compound	method	K0 [GPa]
olivine-type Ca2SiSe4	DFT-r2SCAN	38